ωB97M-V/SMD//B3LYP-D4 run on HF/H3O⁺-mediated cleavage of the Hf–N bond in aqueous solution (oxidised hafnium nitride surface modelled as a Hf(OH)3-NHHf(OH)3 cluster), 1 M pre-complexed etchant, +3 explicit H2O, new metal-ligand bond forms first (remark: this method missed its lab check; rough, as its top isn't a saddle; the metal has fewer neighbors than in many solids, so may react far more easily than its film; the metal may hold too few waters; ωB97M-V's barriers on metals are below measured ones; forms with a further bridge, which can be much lower, were left out) finished: largest free energy barrier at 25 °C measured from the reactants or any preceding minimum = 68.5 kJ mol⁻¹, log10 k (Eyring, per bond, k in s⁻¹, 25 °C, 1 M preassociated etchant) = 0.8
LC-ωPBE-D3(BJ)/SMD//B3LYP-D4 run on cleavage of the Ge–Ge bond in GeH(GeH3)2-GeH3 (Ge cluster model) by F⁻ in aqueous solution, 3 additional explicit water molecules, 1 M etchant, direct pathway without adduct formation (remark: this method missed its lab check; ωB97M-V's barriers for Ge and SiGe are far above those from measured etch rates) finished: largest free energy barrier at 25 °C measured from the reactants or any preceding minimum = 174.2 kJ mol⁻¹, log10 of the reaction rate per bond in 1/s from the Eyring equation at 25 °C with 1 M etchant = -17.7
ωB97M-V/C-PCM//B3LYP-D4 run on H3O⁺-promoted hydrolysis of the Si–N bond of the Si3N4 model cluster Si(OH)3-NH2 in water, 4 additional explicit H₂O, etchant at 1 mol L⁻¹, associative reaction path (remark: this method missed its lab check; ωB97M-V's Si-N barriers are far below those from measured etch rates) finished: largest free energy barrier at 25 °C measured from the reactants or any preceding minimum = 27.8 kJ mol⁻¹, log10 of the reaction rate per bond in 1/s from the Eyring equation at 25 °C with 1 M etchant = 7.9
PBE0-D3(BJ)/SMD//B3LYP-D4 run on aqueous reaction of water with the SiO2 model cluster Si(OH)F2-OSi(OH)3 that breaks the Si–O bond, 3 additional explicit water molecules, pure water, associative mechanism (remark: this method missed its lab check) finished: largest free energy barrier at 25 °C measured from the reactants or any preceding minimum = 50.1 kJ mol⁻¹, base-10 logarithm of the per-bond Eyring rate (s⁻¹) in neat water at 25 °C = 4.0
DLPNO-CCSD(T)/CBS//B3LYP-D4 plus ωB97M-V/SMD solvation run on aqueous-phase hydrolysis of the Si-O linkage by H3O⁺ in the SiF3-OSiH3 cluster representing SiO2, 3 additional explicit H₂O, etchant at 1 mol L⁻¹, associative reaction path (remark: this method missed its lab check; probably too high, as the hydronium must stay beside the bond) finished: largest free energy barrier at 25 °C measured from the reactants or any preceding minimum = 80.5 kJ mol⁻¹, log10 of the reaction rate per bond in 1/s from the Eyring equation at 25 °C with 1 M etchant = -1.3
PBE0-D3(BJ)/SMD//B3LYP-D4 run on the aqueous oxidation of the Ge-Si bond of GeH2(SiH3)-SiH3 (a cluster model of SiGe) by HO2⁻, no further explicit waters, etchant at 1 mol/L, an alternative to the lowest path found, multistep oxidation (remark: this method missed its lab check; rough, as a constrained structure stands in for a saddle; with so few waters the separated reactants lie too high, so the etchant seems too reactive; ωB97M-V's barriers for Ge and SiGe are far above those from measured etch rates) finished: largest free energy barrier at 25 °C measured from the reactants or any preceding minimum = 32.4 kJ mol⁻¹
ωB97M-V/C-PCM//B3LYP-D4 run on the aqueous cleavage of the Ge-N bond of Ge(OH)3-NHGeH3 (a cluster model of germanium oxynitride) by HF with H3O⁺, 3 further explicit waters, etchant at 1 mol/L, its parts already together, associative path (remark: this method missed its lab check) finished: largest free energy barrier at 25 °C measured from the reactants or any preceding minimum = 61.7 kJ mol⁻¹, log10 k (Eyring, per bond, k in s⁻¹, 25 °C, 1 M preassociated etchant) = 2.0
ωB97M-V/C-PCM//B3LYP-D4 run on Ge–Ge bond rupture on HF2⁻ attack in aqueous medium (germanium represented by the cluster Ge(GeH3)2F–GeH3), 3 additional explicit H₂O, etchant at 1 mol L⁻¹, associative reaction path (remark: this method missed its lab check; ωB97M-V's barriers for Ge and SiGe are far above those from measured etch rates) finished: largest free energy barrier at 25 °C measured from the reactants or any preceding minimum = 123.9 kJ mol⁻¹, log10 of the reaction rate per bond in 1/s from the Eyring equation at 25 °C with 1 M etchant = -8.9
PBE0-D3(BJ)/SMD//B3LYP-D4 run on the aqueous cleavage of the Si-C bond of SiF3-CH3 (a cluster model of a low-k organosilicate) by HF2⁻, 6 further explicit waters, etchant at 1 mol/L, associative path (remark: this method missed its lab check) finished: largest free energy barrier at 25 °C measured from the reactants or any preceding minimum = 115.0 kJ mol⁻¹, log10 of the reaction rate per bond in 1/s from the Eyring equation at 25 °C with 1 M etchant = -7.4
ωB97M-V/C-PCM//B3LYP-D4 run on aqueous oxidation of the Si-Si bond of SiH2(OH)-Si(SiH3)2GeH3 (a cluster model of SiGe) by peracetic acid, 3 more waters included explicitly, 1 mol dm⁻³ etchant, oxidation proceeds stepwise (remark: this method missed its lab check) finished: largest free energy barrier at 25 °C measured from the reactants or any preceding minimum = 100.5 kJ mol⁻¹, log10 of the reaction rate per bond in 1/s from the Eyring equation at 25 °C with 1 M etchant = -4.8
LC-ωPBE-D3(BJ)/SMD//B3LYP-D4 run on the aqueous oxidation of the Si-Ge bond of Si(OSiH3)3-GeH3 (a cluster model of SiGe under its native oxide) by H2O2, 3 further explicit waters, etchant at 1 mol/L, multistep oxidation (remark: this method missed its lab check; ωB97M-V's barriers for Ge and SiGe are far above those from measured etch rates) finished: largest free energy barrier at 25 °C measured from the reactants or any preceding minimum = 115.6 kJ mol⁻¹, log10 of the reaction rate per bond in 1/s from the Eyring equation at 25 °C with 1 M etchant = -7.5
ωB97M-V/C-PCM//B3LYP-D4 run on aqueous cleavage of the Si-O bond of SiH-O at a corner of the cage Si4O6, whose other corners bear H (a cluster model of hydrogen silsesquioxane) by water (helped by H3PO4), 3 additional explicit H₂O, etchant at 1 mol L⁻¹, associative reaction path (remark: this method missed its lab check; a lower path may exist) finished: largest free energy barrier at 25 °C measured from the reactants or any preceding minimum = 63.2 kJ mol⁻¹, log10 of the reaction rate per bond in 1/s from the Eyring equation at 25 °C with 1 M etchant = 1.7
ωB97M-V/C-PCM//B3LYP-D4 run on aqueous reaction Si(OH)3-OH + H2F3⁻ (Si–O bond scission), 3 additional explicit H₂O, etchant at 1 mol L⁻¹, associative reaction path (remark: this method missed its lab check) finished: largest free energy barrier at 25 °C measured from the reactants or any preceding minimum = 51.9 kJ mol⁻¹, log10 of the reaction rate per bond in 1/s from the Eyring equation at 25 °C with 1 M etchant = 3.7
ωB97M-V/SMD//B3LYP-D4 run on the aqueous cleavage of the Si-N bond of Si(NHSiH3)2(OH)-NHSiH3 (a cluster model of silicon nitride) by HCl, 3 further explicit waters, etchant at 1 mol/L, its parts already together, an alternative to the lowest path found, direct path with no adduct (remark: this method missed its lab check; ωB97M-V's Si-N barriers are far below those from measured etch rates) finished: largest free energy barrier at 25 °C measured from the reactants or any preceding minimum = 47.2 kJ mol⁻¹
r²SCAN-D4/SMD//B3LYP-D4 run on aqueous germanium–hydrogen bond oxidation in the GeH2(SiH3)–H cluster model of SiGe with HO2⁻ as the oxidizing agent, 3 additional explicit water molecules, 1 M etchant, single-step oxidation (remark: this method missed its lab check; B3LYP-D4 and ωB97M-V disagree, so the saddle may be misplaced; ωB97M-V's barriers for Ge and SiGe are far above those from measured etch rates) finished: largest free energy barrier at 25 °C measured from the reactants or any preceding minimum = 81.8 kJ mol⁻¹, log10 of the reaction rate per bond in 1/s from the Eyring equation at 25 °C with 1 M etchant = -1.5
r²SCAN-D4/SMD//B3LYP-D4 run on the aqueous oxidation of the Ge-H bond of GeH(SiH3)(OH)-H (a cluster model of SiGe) by HO2⁻, 3 further explicit waters, etchant at 1 mol/L, multistep oxidation (remark: this method missed its lab check; ωB97M-V's barriers for Ge and SiGe are far above those from measured etch rates) finished: largest free energy barrier at 25 °C measured from the reactants or any preceding minimum = 68.3 kJ mol⁻¹, log10 of the reaction rate per bond in 1/s from the Eyring equation at 25 °C with 1 M etchant = 0.8